{"compound": "Pd9Ti7Sb9", "space_group": "C2", "method": "DFT-r2SCAN", "density [g/cm³]": 7.56, "energy above competing phases [meV/atom]": 8, "cohesive energy [eV/atom]": 4.35, "states at Fermi level [per eV per atom]": 0.42}
{"compound": "Co4B6O13", "space_group": "I-43m", "method": "r2SCAN+U", "density [g/cm³]": 4.02, "energy above competing phases [meV/atom]": -37}
{"compound": "KLiMgSiS4", "space_group": "I-4", "method": "r2SCAN+rVV10", "density [g/cm³]": 2.17, "energy above competing phases [meV/atom]": 16, "cohesive energy [eV/atom]": 4.04}
{"compound": "ZrNbSi2P5", "space_group": "R3m", "method": "r2SCAN+D4", "density [g/cm³]": 3.78, "states at Fermi level [per eV per atom]": 0.447}
{"compound": "NbZrCN", "space_group": "Pnma", "method": "DFT-r2SCAN", "density [g/cm³]": 7.47, "energy above competing phases [meV/atom]": 29, "cohesive energy [eV/atom]": 7.39, "states at Fermi level [per eV per atom]": 0.03}
{"compound": "ScTe", "space_group": "P4/nmm", "measured": "ScTe (hexagonal, P63/mmc): density 5.65 g/cm³ (298 K)", "method": "r2SCAN+rVV10", "density [g/cm³]": 5.71, "energy above competing phases [meV/atom]": 59, "cohesive energy [eV/atom]": 4.66, "states at Fermi level [per eV per atom]": 0.61}
{"compound": "V2CoO6", "space_group": "Pbcn", "method": "r2SCAN+U", "density [g/cm³]": 4.74, "energy above competing phases [meV/atom]": 10}
{"compound": "AlBa2LiS4", "space_group": "P2_1/m", "method": "DFT-r2SCAN", "density [g/cm³]": 3.63, "energy above competing phases [meV/atom]": -17, "cohesive energy [eV/atom]": 4.62}
{"compound": "PrFeO4", "space_group": "C2/c", "method": "DFT-r2SCAN", "density [g/cm³]": 5.94}
{"compound": "BC2N", "space_group": "R3m", "method": "DFT-r2SCAN", "density [g/cm³]": 3.48, "energy above competing phases [meV/atom]": 281, "cohesive energy [eV/atom]": 6.96}
{"compound": "ZnGe3As2", "space_group": "I-4m2", "method": "DFT-HSE06", "density [g/cm³]": 5.24, "energy above competing phases [meV/atom]": 28}
{"compound": "FeAsO4", "space_group": "Cmmm", "measured": "FeAsO4 (monoclinic, P21/c): density 4.32 g/cm³ (single crystal, specific gravity)", "method": "r2SCAN+U", "density [g/cm³]": 5.47, "energy above competing phases [meV/atom]": 46}
{"compound": "Ta2ZrScN4", "space_group": "P-3m1", "method": "DFT-r2SCAN", "density [g/cm³]": 10.47, "energy above competing phases [meV/atom]": 82, "cohesive energy [eV/atom]": 7.28, "states at Fermi level [per eV per atom]": 0.37}
{"compound": "BeH2", "space_group": "Cmce", "measured": "BeH2 (amorphous): density 0.65 g/cm³ (298 K)", "method": "DFT-r2SCAN", "density [g/cm³]": 0.63, "cohesive energy [eV/atom]": 2.89}
{"compound": "Ga2SeS", "space_group": "R3m", "method": "DFT-r2SCAN", "density [g/cm³]": 4.31, "energy above competing phases [meV/atom]": 12, "cohesive energy [eV/atom]": 3.51}
{"compound": "SnAl2GaKP4", "space_group": "R3m", "method": "r2SCAN+rVV10", "density [g/cm³]": 3.27, "energy above competing phases [meV/atom]": 22, "cohesive energy [eV/atom]": 3.80}
{"compound": "TiNiLa2O6", "space_group": "P-1", "method": "DFT-r2SCAN", "density [g/cm³]": 6.57, "energy above competing phases [meV/atom]": 14, "cohesive energy [eV/atom]": 6.62}
{"compound": "tetragonal MoSrO4", "measured": "density 4.662 g/cm³ (298 K)", "method": "DFT-r2SCAN", "density [g/cm³]": 4.69, "cohesive energy [eV/atom]": 5.90}
{"compound": "Al3Ga2", "space_group": "R-3m", "method": "DFT-r2SCAN", "density [g/cm³]": 4.42, "energy above competing phases [meV/atom]": 44, "cohesive energy [eV/atom]": 3.25, "states at Fermi level [per eV per atom]": 0.37}
{"compound": "NbGe", "space_group": "Pnma", "method": "DFT-PBEsol", "density [g/cm³]": 8.38, "energy above competing phases [meV/atom]": 182, "states at Fermi level [per eV per atom]": 0.93}
{"compound": "InCd2LiSb4", "space_group": "Pc", "method": "DFT-r2SCAN", "density [g/cm³]": 5.94, "cohesive energy [eV/atom]": 2.24}
{"compound": "BaSe2", "space_group": "C2/c", "measured": "density 4.94 g/cm³ (ThC2 type, X-ray diffraction)", "method": "r2SCAN+rVV10", "density [g/cm³]": 4.96, "energy above competing phases [meV/atom]": 11, "cohesive energy [eV/atom]": 4.18}
{"compound": "LaSc4S6", "space_group": "C2", "method": "r2SCAN+rVV10", "density [g/cm³]": 3.73, "cohesive energy [eV/atom]": 5.82, "states at Fermi level [per eV per atom]": 0.45}
{"compound": "Ni2CsP2", "space_group": "I4/mmm", "method": "DFT-r2SCAN", "density [g/cm³]": 4.95, "energy above competing phases [meV/atom]": 38, "cohesive energy [eV/atom]": 3.93, "states at Fermi level [per eV per atom]": 0.43}
{"compound": "LaLi3Sb2", "space_group": "P-3m1", "method": "DFT-r2SCAN", "density [g/cm³]": 4.80, "energy above competing phases [meV/atom]": -29, "cohesive energy [eV/atom]": 3.33}
{"compound": "TbSb", "space_group": "Fm-3m", "method": "r2SCAN+rVV10", "density [g/cm³]": 7.88, "energy above competing phases [meV/atom]": -282, "states at Fermi level [per eV per atom]": 0.12}
{"compound": "ZnCN2", "space_group": "I-4m2", "method": "r2SCAN+rVV10", "density [g/cm³]": 3.41, "energy above competing phases [meV/atom]": 5, "cohesive energy [eV/atom]": 4.90}
{"compound": "BaMn2O3", "space_group": "Immm", "method": "r2SCAN+U", "density [g/cm³]": 5.75}
{"compound": "GeO2", "space_group": "Pbcn", "measured": "GeO2 (phase not stated): density 4.28 g/cm³, cohesive energy 5.01 eV per atom (heats of formation)", "method": "DFT-r2SCAN", "density [g/cm³]": 6.27, "cohesive energy [eV/atom]": 4.99}
{"compound": "Hf3GeO8", "space_group": "I-42m", "method": "DFT-r2SCAN", "density [g/cm³]": 9.42, "energy above competing phases [meV/atom]": 12, "cohesive energy [eV/atom]": 7.11}
{"compound": "Mn3Al3Si2N8", "space_group": "P3m1", "method": "DFT-r2SCAN", "density [g/cm³]": 4.03, "energy above competing phases [meV/atom]": 89, "cohesive energy [eV/atom]": 5.38}
{"compound": "VFeB3", "space_group": "Cmcm", "method": "DFT-r2SCAN", "density [g/cm³]": 5.90, "cohesive energy [eV/atom]": 6.16, "states at Fermi level [per eV per atom]": 0.363}